Calculated properties

According to PBEsol ΔSCF on r2SCAN+rVV10 geometries, a surface Co atom (bonded to 9 Co, and to O of the adsorbate; 0.1 Å above the adsorbate-free surface's top heavy atom; one of 2 alike) beside the adsorbed product of the step H2O → OH* + H* (H2O dissociates at a bond to H) on adsorbate-free Co (0001) facet (adsorbate coverage of 1.19 per nm²) (remark: its calibration, in a metal, may not carry over; the product may have lower forms; about the mean of a spin-split line) has a core-level Co 2p3/2 binding energy (from the Fermi level, calibrated to one measured line) of 778.20 eV.